cubic TiRu₃ in Pm-3m by HISS+SOC => average DOS within approximately ±0.2 eV of the Fermi level 0.820 states/eV per atom, mean carrier speed at the Fermi energy 6.118 10⁵ m/s
monoclinic CsAgAsCl₆ in C2, under uniaxial strain of +1% in the [001] direction by HSE06 (remark: doubtful: the average over energy may be far from the value at the Fermi level itself, and can even change the other way) => average DOS within approximately ±0.2 eV of the Fermi level 0.493 states/eV per atom
Mo4Pt3Ir in Cmm2 by r²SCAN => average DOS within approximately ±0.2 eV of the Fermi level 0.508 states/eV per atom
A15 Mo₃Sn by HSE06 => average DOS within approximately ±0.2 eV of the Fermi level 0.424 states/eV per atom
orthorhombic BaCaIrAgN in Imma, (001) plane strained biaxially by -0.5% by r²SCAN => average DOS within approximately ±0.2 eV of the Fermi level 0.406 states/eV per atom, strain energy Es 0.704 meV per atom, average of the two in-plane principal stresses (tension taken as positive) -1.026 GPa
rhombohedral SrCu in R-3m, under uniaxial strain of -3% in the [0001] direction by optB88-vdW => average DOS within approximately ±0.2 eV of the Fermi level 0.556 states/eV per atom, mean carrier speed at the Fermi energy 4.848 10⁵ m/s, strain energy Es 3.902 meV per atom, axial stress under uniaxial loading (tensile positive) -0.861 GPa
HfNbMn2 in P4/mmm by LDA => average DOS within approximately ±0.2 eV of the Fermi level 0.892 states/eV per atom, mean carrier speed at the Fermi energy 3.350 10⁵ m/s, maximum local spin moment 0.000 Bohr magnetons
Cr6AlSi in P4/mmm by r²SCAN+SOC (remark: doubtful) => average DOS within approximately ±0.2 eV of the Fermi level 0.513 states/eV per atom, maximum local spin moment 2.597 Bohr magnetons, maximum magnitude of the site-projected orbital moment 0.012 Bohr magnetons
Ir7Cd in Fm-3m by PBEsol (remark: doubtful) => average DOS within approximately ±0.2 eV of the Fermi level 0.794 states/eV per atom
hexagonal Sr₅Mg in P-6m2 by r²SCAN+SOC => average DOS within approximately ±0.2 eV of the Fermi level 1.314 states/eV per atom
orthorhombic ScW₅ in Cmmm by PBEsol => average DOS within approximately ±0.2 eV of the Fermi level 0.626 states/eV per atom, Voigt–Reuss–Hill shear modulus 101.0 GPa, VRH-averaged elastic modulus E 267.0 GPa, νH 0.322, longitudinal sound speed in the polycrystalline material 4.816 km s⁻¹, vt (polycrystal) 2.468 km s⁻¹
tetragonal HfVGe in P4/nmm by r²SCAN-L => average DOS within approximately ±0.2 eV of the Fermi level 0.395 states/eV per atom
tetragonal PdNiSn₄ in P4/mmm, pressure: 4 GPa by LDA (VWN) => average DOS within approximately ±0.2 eV of the Fermi level 0.430 states/eV per atom
cubic RhCu₂Al in F-43m by r²SCAN => average DOS within approximately ±0.2 eV of the Fermi level 0.413 states/eV per atom, mean carrier speed at the Fermi energy 6.818 10⁵ m/s, ħω_p (directional average) 6.894 eV, directionally averaged resistivity–mean free path product 8.271 10⁻¹⁶ Ω m²
tetragonal Ca₂InGaAs₂ in P4mm, pressure: 3 GPa by r²SCAN => average DOS within approximately ±0.2 eV of the Fermi level 0.268 states/eV per atom
rhombohedral Ca₂LaP₂ in R-3m by TM => average DOS within approximately ±0.2 eV of the Fermi level 0.331 states/eV per atom
tetrataenite (NiFe) by LDA => average DOS within approximately ±0.2 eV of the Fermi level 0.824 states/eV per atom, mean carrier speed at the Fermi energy 3.567 10⁵ m/s, degree of spin polarisation around EF 1.34 %, maximum local spin moment 2.258 Bohr magnetons; vs experiment: Fe0.5Ni0.5 (alloy, Fm-3m): ordered moment 2.54 μB (single crystal, for Fe, 300 K, disordered, neutron scattering)
Ba4ZnCd in Cmmm, -3% biaxial strain in the (001) plane by r²SCAN+SOC => average DOS within approximately ±0.2 eV of the Fermi level 1.013 states/eV per atom, strain energy Es 8.305 meV per atom, average of the two in-plane principal stresses (tension taken as positive) -1.017 GPa
cubic YbNi₄Zn in F-43m by PBEsol (remark: doubtful) => average DOS within approximately ±0.2 eV of the Fermi level 2.423 states/eV per atom, degree of spin polarisation around EF -41.10 %
tetragonal Ti₂Ru₃AgAl₂ in I-4m2 by PBEsol => average DOS within approximately ±0.2 eV of the Fermi level 0.409 states/eV per atom, Voigt–Reuss–Hill shear modulus 85.96 GPa, VRH-averaged elastic modulus E 225.9 GPa, c11 329.9 GPa, c12 123.6 GPa, c13 161.4 GPa
Ta2W2Co in I4/mmm by LDA (VWN) (remark: not the ground state) => average DOS within approximately ±0.2 eV of the Fermi level 1.094 states/eV per atom, maximum local spin moment 0.001 Bohr magnetons
tetragonal Zr₂MoPd in P4/mmm by PBEsol => average DOS within approximately ±0.2 eV of the Fermi level 0.651 states/eV per atom, mean carrier speed at the Fermi energy 3.780 10⁵ m/s, Voigt–Reuss–Hill shear modulus 51.05 GPa, VRH-averaged elastic modulus E 138.3 GPa, c11 251.7 GPa, c12 126.0 GPa
tetragonal NbRh₃In₂ in P4/mmm by MS-PBEl => average DOS within approximately ±0.2 eV of the Fermi level 0.532 states/eV per atom
cubic Mn₂CoSn in F-43m, (111) plane strained biaxially by +2% by WC => average DOS within approximately ±0.2 eV of the Fermi level 1.229 states/eV per atom, mean carrier speed at the Fermi energy 2.197 10⁵ m/s
orthorhombic Mo₃Ir₂Cu₃ in Amm2 by r²SCAN => average DOS within approximately ±0.2 eV of the Fermi level 0.942 states/eV per atom
hexagonal Ti₄GaGe in P-6m2 by PBEsol => average DOS within approximately ±0.2 eV of the Fermi level 0.958 states/eV per atom, Voigt–Reuss–Hill shear modulus 75.28 GPa, VRH-averaged elastic modulus E 191.1 GPa, c11 247.9 GPa, c12 111.4 GPa, c13 70.92 GPa
tetragonal CaAg₂Ga₄ in I4/mmm by rVV10 => average DOS within approximately ±0.2 eV of the Fermi level 0.438 states/eV per atom
HfNb2Se6 in P-31m by LDA => average DOS within approximately ±0.2 eV of the Fermi level 0.512 states/eV per atom
tetragonal Nb₄MoAl in P4/mmm by PBEsol => average DOS within approximately ±0.2 eV of the Fermi level 0.578 states/eV per atom, Voigt–Reuss–Hill shear modulus 66.23 GPa, VRH-averaged elastic modulus E 177.8 GPa, c11 284.4 GPa, c12 149.8 GPa, c13 132.1 GPa
Mo4Si3Ge in C2/m by OFR2 => average DOS within approximately ±0.2 eV of the Fermi level 0.725 states/eV per atom
Y3Ru2Au in P4/mmm, +3% uniaxial strain along [100] by LDA => average DOS within approximately ±0.2 eV of the Fermi level 0.544 states/eV per atom, axial stress under uniaxial loading (tensile positive) 3.621 GPa
NbZr3C4 in Pmmm by PBEsol => average DOS within approximately ±0.2 eV of the Fermi level 0.239 states/eV per atom, Voigt–Reuss–Hill shear modulus 187.3 GPa, VRH-averaged elastic modulus E 452.1 GPa, νH 0.207, longitudinal sound speed in the polycrystalline material 8.491 km s⁻¹, vt (polycrystal) 5.161 km s⁻¹